Computed values

We ran DFT (PBEsol) on P$_{\mathrm{Ni}}$ in Ni (space group Fm-3m, #225) and found that its on-site magnetic moment of the solute is 0.0 μB and its defect-induced change in total magnetic moment is -2.7 μB.

We ran vdW-DF2 on CO on unpassivated, bare Pd(111) (intact molecule, surface coverage 0.95 nm^-2) and found that its d$_{min}$(C_ads-Pd_surf) is 2.13 Å.

We ran DFT (r2SCAN) on the Σ5 (310)[001] symmetric tilt grain boundary in rock-salt TiC and found that its radius of the largest interstitial hole, to the nearest nucleus is 2.22 Å.

When N-doped amorphous In-Zn-O (one N_O, In:Zn = 1:3) (O site originally coordinated by three Zn at 1.95, 1.98 and 2.01 Å and one In at 2.22 Å) is calculated with DD-PBE0 (remark: a learned potential made the glass; not checked against measurements, and a related check on crystals missed; one site in one model), the charge-state transition level (−1/+1) under the CBM is 1.35 eV and the charge-state transition level (−1/+1) referenced to the VBM is 1.33 eV.

When a 5-atom Au cluster on monolayer WS2 (unreacted with the surface) is calculated with r2SCAN+rVV10 (remark: this method missed its lab check; the flat form isn't level), the energy of the heaped or upright form less the flat-lying form is -0.30 eV.

When germanium-doped InAs (F-43m) with a dopant concentration of 5.6×10²⁰ atoms/cm³ (3.12% of the arsenic replaced) (periodic impurity array (q = 0), undoped r2SCAN+rVV10 latt. params., w/o SOC) is calculated with DFT (r2SCAN) (remark: not checked against measurements), the Fermi-surface band velocity as a fraction of the undoped band's, corrected for folding by the dopant superlattice is 1.01, the Bloch spectral weight of the unfolded band at the Fermi level E$_{F}$ is 85 %, the Ge-derived fraction of the band at the Fermi level E$_{F}$ is 8.0 % and the host band weight on the substitution site before doping (at the Fermi surface) is 2.3 %.

We ran DFT (r2SCAN) on tin-doped Si$_{3}$Ge (P-4m2) containing 2.5×10²⁰ cm⁻³ of substitutional Sn_Si (0.694% of that sublattice) (ordered alloy, periodic array of neutral dopants, site beside 2 Si and 2 Ge, at the undoped r2SCAN lattice, site symmetry mm2, no spin-orbit coupling) (remark: not checked against measurements; another form is close in energy, and other methods may prefer it) and found that its host-band free-carrier count per dopant is 0.00.

When Zn(acac)* → Zn* + acac* on the Ir(111) surface (acac: acetylacetonate) is calculated with rev-vdW-DF2 (remark: this method puts whole depositions too far uphill), the reaction energy with each species adsorbed separately is 0.21 eV.

We ran PBE0-D3(BJ)/SMD//B3LYP-D4 with 12 explicit outer waters on the aqueous half-reaction [SeO2(OH)2] + 2 e⁻ ⇌ [SeO3]²⁻ + H2O (remark: the method's mean absolute error on like measurements is 0.19 V; a structure keeps a stray imaginary mode; a species often fell apart among outer waters) and found that its standard electrode potential relative to the standard hydrogen electrode (SHE) is 0.74 V.

When one Sb atom on free-standing monolayer h-BN with a single B vacancy is calculated with rev-vdW-DF2 on r2SCAN+rVV10 geometries (remark: the same calculation in r2SCAN+rVV10 missed its lab check), the −ΔE$_{ads}$ at the most stable site, relative to the free atom is 8.39 eV and the relative energy of the deepest site (zero: adatom on pristine sheet) is -8.22 eV.

When the gas-phase reaction PtCl2(tmeda) → PtCl(tmeda) + Cl (tmeda: tetramethylethylenediamine) is calculated with a collision-limit estimate on r2SCAN-D4//PBE0-D3(BJ) (remark: not checked against measurements), the upper bound on log10(k∞/s⁻¹) at 200 °C is -25.3, the upper bound on log10(k∞/s⁻¹) at 300 °C is -17.8 and the upper bound on log10(k∞/s⁻¹) at 400 °C is -12.5.

We ran PBE0-D3(BJ)/SMD//B3LYP-D4 on the reaction in water in which the HO$_{2}$⁻ anion oxidizes the Ge–H bond of the Ge cluster model Ge(GeH$_{3}$)(OH)$_{2}$-H (reactants plus 3 explicit H2O, etchant conc. 1 M, multistep oxidative route) (remark: this method missed its lab check; the change with temperature is unreliable; ωB97M-V's barriers for Ge and SiGe are far above those from measured etch rates) and found that its lg(k/s⁻¹) per bond from Eyring theory at 80 °C and c(etchant) = 1 mol/L is -2.1.